Calculated properties

## CoNi7 in Fm-3m
DFT (r2SCAN) results
Raman efficiency (strongest line): 0 ×10⁻⁹ per cm per sr
total Raman scattering efficiency S: 0 ×10⁻⁹ per cm per sr

## Cr3IrN in Pm-3m
DFT (r2SCAN) results
Raman efficiency (strongest line): 0 ×10⁻⁹ per cm per sr
total Raman scattering efficiency S: 0 ×10⁻⁹ per cm per sr

## HoTl in Pm-3m
DFT (r2SCAN) results
Raman efficiency (strongest line): 0 ×10⁻⁹ per cm per sr
total Raman scattering efficiency S: 0 ×10⁻⁹ per cm per sr

## B2 HfCo
DFT (r2SCAN) results
Raman efficiency (strongest line): 0 ×10⁻⁹ per cm per sr
total Raman scattering efficiency S: 0 ×10⁻⁹ per cm per sr